Simulation summary

According to r²SCAN+rVV10, a C atom (in C7H6O; bonded to H, O and C, and to C of the surface) of reacted benzaldehyde (turned into C8H9O (with CH3 from the slab, on Si)) on low-cristobalite SiO₂ (101) facet carrying trimethylsilyloxy groups at 2.4/nm² and OH at 2.4/nm² (adsorbed at an areal density of 0.61/nm²) (remark: one of several forms of this termination; other products may be lower) has a bond length C-H of 1.10 Å, a bond length C-O of 1.42 Å, a bond length C-C of 1.51 Å, a bond length C-C (to the surface) of 1.53 Å and a height above the adsorbate-free surface's top heavy atom of -0.2 Å.

According to optB88-vdW//r²SCAN+rVV10, the reaction PhSH → SPh* + H* (by S-H scission; PhSH = benzenethiol) on bare Cu(111) (0.88 nm² cell) (remark: r2SCAN+rVV10 missed its lab check on barriers) has an activation barrier (from the adsorbed state) of 0.62 eV and a transition-state energy (relative to the separated reactants) of -0.35 eV.

At the rev-vdW-DF2 level, F in place of one Al atom in the top plane of the Al/Sc-terminated Al3Sc(111) surface (F relaxes off the site) shows a height of F above the clean surface's top atoms of 1.06 Å, a displacement of F from the lattice site of 2.37 Å, a distance from F to the nearest Al of 1.83 Å, a distance from F to the nearest Sc of 2.08 Å, a Bader charge of F of -0.89 e and a largest displacement of a host atom of 0.20 Å.

According to r²SCAN+rVV10//rev-vdW-DF2, the conversion of adsorbed MoO₂I₂ and adsorbed silicon into adsorbed MoO₂I and adsorbed SiI on Mo(321) (remark: this method puts whole depositions too far uphill) has a reaction energy (each species adsorbed separately) of 2.25 eV.

According to HSE06 (partly with r²SCAN force constants) + T-matrix and Boltzmann transport, the Ni interstitial (Niᵢ) in cubic boron nitride (neutral charge state) (remark: the same calculation in r2SCAN missed its lab check) has a threshold defect concentration (lowering the lattice thermal conductivity at 300 K by 10%) of 1.8e+18 cm⁻³ and a threshold defect concentration (lowering the lattice thermal conductivity at 300 K by 50%) of 2.7e+19 cm⁻³.

At the r²SCAN+rVV10 level, the etch step (*Ge)2(*GeH)SiH + Cl2(g) → (*Ge)2SiHCl + *GeHCl (Cl2 breaking the Si-Ge dimer bond) on Si0.5Ge0.5(100)-(2×1), with one H on each dimer atom (at a site where one Si atom starts bonded to H at 1.49, Ge at 2.38, Ge at 2.39, Ge at 2.44 Å, 1.22 nm² cell) (remark: one random arrangement of the alloy) shows a zero-point correction to the activation barrier (from the adsorbed state) of 0.00 eV, a zero-point correction to the transition-state energy (relative to the separated reactants) of 0.00 eV, a zero-point correction to the adsorption energy before reaction of 0.01 eV and a zero-point correction to the reaction energy (from the separated reactants to the product) of 0.05 eV.

According to r²SCAN+rVV10, an inhibitor layer of aniline (bound by aniline → C6H6N* + H*, opening a bond of the surface) on 2×1-reconstructed Si(100) with both atoms of each dimer terminated by one H apiece (cell footprint 1.18 nm²) (remark: this method missed its lab check on layers' densities and losses; this layer may not form) has a saturation coverage (until sites run out or further molecules gain over 0.5 eV less than the first) of 3.4 molecules per nm².

According to r2SCAN, an O atom (bonded to 1 In and 2 Ga at 1.83 to 2.05 Å) in amorphous indium gallium zinc oxide with an atomic ratio of In:Ga:Zn = 1:1:2 (melt-quench model no. 5, without defects) (remark: such values missed their lab check; a learned potential made the glass) has a quadrupole coupling C_Q of ¹⁷O of 5.13 MHz and a field-gradient asymmetry η of 0.20.

At the HSE06 level, Si on Zr's site in monoclinic ZrO2 (space group P21/c) (net spin 1 μB at charge +1 and 0 μB at charge 0, in a metastable form at charge +1) (remark: such energies were too low in their lab check) shows a vertical emission energy if radiative (electron capture at charge +1) of 3.00 eV.

According to r²SCAN+rVV10//rev-vdW-DF2, BHOC(CH₃)(CHC(CH₃)(O))(a) → BOC(CH₃)(CHC(CH₃)(O))(a) + H(a) on ruthenium(0001) (remark: not checked against measurements) has a reaction energy (each species adsorbed separately) of 0.05 eV.

At the ωB97M-V with measured sublimation enthalpies and rev-vdW-DF2's formation energy of the solid level, the reaction Ti(N(CH3)2)4(g) + 3/2 [AlCl3]2(g) + 5/2 H2(g) → Al3Ti(s) + 4 CH3NCH2(g) + 9 HCl(g) (remark: this method missed its lab check) shows a reaction enthalpy at 298 K of 15.24 eV.

At the r2SCAN level, the tetragonal (P42/nmc) phase of Hf₀.₅Zr₀.₅O₂ doped with Ga on 12.5% of cation sites, with 3.12% of the O sites vacant for charge compensation (coherent with the (001) plane of the polar phase at +2% biaxial strain, in its own most stable orientation, one SQS supercell (Hf₁₄Zr₁₄Ga₄O₆₂)) (remark: not checked against measurements; the tetragonal cell is distorted, and is tetragonal only on average) shows a shortest edge of the pseudocubic cell of 5.029 Å, a middle edge of the pseudocubic cell of 5.127 Å and a longest edge of the pseudocubic cell of 5.377 Å.

At the PBE0-D3(BJ)//ωB97X-D3(BJ) level, the gas-phase reaction Ru(dmbd)(CO)2 + cyclo[NHSiH2NHSiH2] → RuH(cyclo[NSiH2NHSiH2])(dmbd)(CO)2 (second reactant: a molecular model of a silazane ring of two Si; surface modeled: silicon nitride; dmbd: 2,3-dimethylbutadiene) (remark: not checked against measurements; a structure keeps a stray imaginary mode; part of the path wasn't followed, so the barrier may be higher) shows an activation enthalpy at 298 K (from separated reactants, singlet path) of 59.9 kJ/mol.

At the B2GP-PLYP-D3(BJ)//ωB97X-D3(BJ) level, the polar dissociation of an isolated AlH(NH₂) molecule to Al(NH₂)⁺ and H⁻ by electron impact (remark: not checked against measurements) shows a thermochemical threshold energy at 0 K of 9.57 eV.

At the r2SCAN level, Au at the coincidence interface of Cu(111) with β-Si3N4(0001) (substituting on the most open Cu site, one solute atom per 0.50 nm², matched at 9:1 surface cells, rotated by 0°, Si3N4 strained by -0.3% and -0.3%) (remark: not checked against measurements; an idealized interface, with no sites tried inside the Si3N4) shows a segregation energy from a substitutional site in bulk Cu (negative if bound) of -0.23 eV.

According to harmonic transition-state theory on r²SCAN+rVV10//rev-vdW-DF2, the reaction SiCl4* → SiCl3* + Cl* on Ni/Si-terminated NiSi(111) precovered with 2.6 Si per nm² (1.16 nm² cell) (remark: the same calculation in rev-vdW-DF2 missed its lab check on clean surfaces' barriers; may be too fast, as any rise to the separated fragments isn't counted) has a log10 of the forward rate constant in s⁻¹ (200 °C) of 4.3, a log10 of the forward rate constant in s⁻¹ (300 °C) of 5.7, a log10 of the forward rate constant in s⁻¹ (400 °C) of 6.7 and a log10 of the reaction probability per collision from the gas (300 °C) of -6.6.

According to r²SCAN+rVV10, polar orthorhombic (Pca21) HfO2 with Gd on 12.5% of the cation sites, Ti on 6.25% of the cation sites and compensating vacancies on 3.12% of the O sites (stress-free, one quasi-random Hf26Gd4Ti2O62 cell, single domain, axis 1 the long one and 3 along the polarization as counted from fluorite) (remark: not checked against measurements; the polar phase is strongly distorted) has a piezoelectric constant d33 of -1.2 pm/V, a piezoelectric constant d31 of -1.1 pm/V, a piezoelectric constant d32 of -0.7 pm/V, a piezoelectric constant d15 of 0.6 pm/V, a piezoelectric constant d24 of 8.5 pm/V and a piezoelectric constant d33,f of a clamped film (along c) of -1.75 pm/V.

According to r²SCAN+rVV10 + harmonic transition-state theory on rescaled rev-vdW-DF2 geometries and vibrations, hydrogen in-diffusion at Al(111) (hydrogen coverage 2.0 nm⁻², from the most favorable site at most 2.15 Å beneath the surface to the most favorable one 2.15–4.3 Å beneath it, neglecting quantum tunneling) has a log10 of the rate constant in s⁻¹ (200 °C) of 10.0, a log10 of the rate constant in s⁻¹ (300 °C) of 10.5 and a log10 of the rate constant in s⁻¹ (400 °C) of 10.9.

At the r²SCAN+rVV10//rev-vdW-DF2 level, atomic H adsorbed on Al-terminated θ-CuAl2(001) precovered with 6.8 CH3 per nm² (1.46 nm² of surface per periodic cell) (remark: the same calculation in rev-vdW-DF2 missed its lab check on clean surfaces; the surface itself rearranges) shows a formation energy (against H2(g)) of -0.26 eV and a change in adsorption energy from the clean surface (positive if weaker) of -0.19 eV.

According to scalar-relativistic r²SCAN, an isolated pair of neutral Ar and Ga atoms (lowest electronic state found, relative to the separate atoms) (remark: not checked against measurements) has an interaction energy (1.8 Å apart) of 4.357 eV, an interaction energy (2 Å apart) of 2.177 eV, an interaction energy (2.2 Å apart) of 1.093 eV, an interaction energy (2.4 Å apart) of 0.538 eV, an interaction energy (2.6 Å apart) of 0.252 eV and an interaction energy (2.8 Å apart) of 0.106 eV.

At the ωB97M-V//ωB97X-D3(BJ) level, dissociative electron ionisation of an isolated AlHFCl molecule into AlHF⁺, atomic chlorine and 2 outgoing electrons (remark: not checked against measurements) shows a thermochemical threshold energy at 0 K of 12.78 eV.

At the ωB97M-V//ωB97X-D3(BJ) level, RuI(CO)₂⁺ → RuI(CO)⁺ + CO (gas phase) (remark: not checked against measurements) shows a dissociation energy at 0 K of 1.72 eV.

At the LAK + Boltzmann transport with a constant mean free path level, Pb₂Pd₃Se₂ (space group No. 166) (cell and coordinates from the r²SCAN meta-GGA) (remark: not checked against measurements) shows a transverse orbital magnetoresistance Δρ/ρ (averaged over three axes, with field times mean free path at 100 T nm) of 2.8 %, a transverse orbital magnetoresistance Δρ/ρ (averaged over three axes, with field times mean free path at 1000 T nm) of 92 %, a longitudinal orbital magnetoresistance Δρ/ρ (averaged over three axes, with field times mean free path at 100 T nm) of 1.2 % and a longitudinal orbital magnetoresistance Δρ/ρ (averaged over three axes, with field times mean free path at 1000 T nm) of 20 %.

According to rev-vdW-DF2, the reaction TiCl4* + SiCl3* → TiCl3* + SiCl4* on Si-terminated TiSi(210) (axes b < c < a) has a Ti-Cl distance in the transition state (breaking bond) of 2.81 Å, a Cl-Si distance in the transition state (forming bond) of 2.18 Å, a magnitude of the transition state's imaginary frequency (rigid slab) of 99 cm-1, a net Bader charge on the adsorbate in the transition state of -0.77 e and a zero-point correction to the forward barrier of 0.01 eV.